* Zr₁₄Sc₇K₆O₁₄N₁₄ in R3: r2SCAN K_0 148 GPa